* monoclinic Sc6AsSe3 (P2_1/m): HSE calculated band gap 0.00 eV
* CoO2 (C2/m), (10-1) surface, on: cation, u: Co 4: r²SCAN+U with 4 eV on Co (remark: with the H2O split) adsorption energy of H2O on a metal or metalloid ion -0.93 eV, adsorption energy of CO on a metal or metalloid ion less that of H2O 0.56 eV